First-principles data

amorphous Si3N4 slab bearing 4.3 NH2 and 4.3 NH per square nanometer of surface, etch step (*N)2SiF2 + HF(g) + H2O(g) → (*N)SiF3 + *NH + H2O(g) (HF breaking the Si-N back bond, with H2O as the proton's relay; once the site has reacted with 1 HF), 1.16 nm² slab cell, reaction at the Si with starting bonds of 1.59 and 1.60 Å to F and 1.71 and 1.73 Å to N, of which the 1.71 Å one is cleaved | r²SCAN+rVV10 (remark: one patch of a glass that a learned potential made; one site of one small amorphous model; the surface is metastable, as it has a lower form) | zero-point correction to the transition-state energy (relative to the separated reactants) 0.06 eV